Simulation summary

compound, symmetry, system, functional, remark, result
BaAuAl₂Ge, "I4mm, #107", "(100) facet, 6.6 Å thick", SOGGA, -, work function Φ 3.50 eV
Sr2IrPt3Al4, C222, "Ag substituting for Pt (4-fold site), 1 in 9", DFT-r2SCAN, -, N(E) within ~0.4 eV of EF 0.467 states/eV per atom
YNi₂Cu₄, "I4/mmm, #139", "(101) facet, 3.8 Å thick", MACE-MPA-0 (machine-learned potential), -, surface energy per unit area 1.51 J m-2
HfIn2, -, "(010) film, about 14 Å thick, with Al for the outermost In", DFT-PBEsol, -, N(E) within ~0.2 eV of EF 0.423 states/eV per atom
SrCaHf₂O₆, "Imm2, #44", "neutral native O interstitial, 30-atom host supercell, chemical potentials taken from the elemental phases", r2SCAN+rVV10, -, E_form 0.76 eV
BaBiSe₃, "P1̄, #2", "Br-for-Se substitution (5-fold site), 1/18 substitution", PET-OMat-S (machine-learned potential), -, substitutional energy -0.70 eV
TaRuCoPt, "Pmmm, #47", "Mn-for-Co substitution, 1/8 substitution", DFT-r2SCAN, doubtful, substitutional energy -1.37 eV
Cu₉SbAs₂S₁₂, "I4̄2m, #121", "P-for-As substitution, 1/4 substitution", DFT-PBEsol, doubtful: it relaxed to a cell whose proportions differ from the given one's by over 8%, substitutional energy -0.49 eV
BaSiTe₃, "P1̄, #2", "(100) facet, 11.3 Å thick", DFT-r2SCAN, -, surface energy per unit area 0.12 J m-2
Cu₄P₄As₃N₅, "P1, #1", -, DFT-PBEsol, -, ΔEf 0.03 eV per atom
TiAuAl, "P6̄m2, #187", "(112̄0) facet, 10.9 Å thick", MS-B86bl, -, work function Φ 4.41 eV
NaPdO₆I, "P312, #149", -, DFT-PBEsol, -, "relative permittivity εr (electronic contribution, averaged over directions) 4.989; isotropically averaged refractive index n(λ → ∞) 2.234"
ScPdSi, -, "(112̄0)-oriented slab, approximately 11 Å thick, indexed in the unit cell of the ordered structure", DFT-PBEsol, -, N(E) within ~0.2 eV of EF 0.536 states/eV per atom
SrAg₂GaGe, "I4mm, #107", "(100) facet, 9.0 Å thick", DFT-PBEsol, -, work function Φ 3.61 eV
LaYCu₂, "Fm3̄m, #225", "(110) facet, 12.4 Å thick", DFT-HSE06, -, N(E) within ~0.2 eV of EF 0.708 states/eV per atom
TaPd6Bi, P4/mmm, "neutral Ta vacancy, 32-atom cell, from the pure elements", PET-MAD-S 1.6 (machine-learned potential), -, E_form 1.79 eV
Zr₂Ir₆B, "Fm3̄m, #225", "(111) facet, 4.6 Å thick", HSEsol, -, N(E) within ~0.2 eV of EF 0.291 states/eV per atom
CsCdBr₂Cl, "P4/mmm, #123", -, LAK, -, volume 33.2 Å3/atom
CaNbIr₂Al, "I4̄m2, #119", "(100) facet, 8.3 Å thick", DFT-r2SCAN, -, work function Φ 3.80 eV
CsCl-type RhIn, "Pm3̄m, #221", "Cu-for-In substitution, 1/16 substitution", DFT-r2SCAN, -, lattice parameter a 3.189 angstrom; mean dopant–neighbour distance over the 8 closest atoms 2.754 angstrom; change in average atomic volume -1.430 %
Na₁₆Ba₆N, "Im3̄m, #229", "neutral native Ba interstitial, 46 atoms per supercell", DFT (LDA), -, N(E) within ~0.4 eV of EF 0.770 states/eV per atom
Cs2MgCl4, I4/mmm, -, rev-vdW-DF2, doubtful: it includes the strain energy of another functional's geometry, ΔEf -2.17 eV per atom
Zn₂CrAl₃O₈, "R3̄m, #166", "neutral Zn vacancy, 28 atoms per supercell", DD-r2SCANH, -, calculated energy gap between occupied and unoccupied states 1.879 eV; total spin moment ms of the cell 4 μ_B; maximum local spin moment 2.004 μ_B
Ta₄CoP, "P4/mcc, #124", "(101) facet, 3.8 Å thick", DFT-HSE06, doubtful: it includes the strain energy of another functional's geometry, surface energy per unit area 2.64 J m-2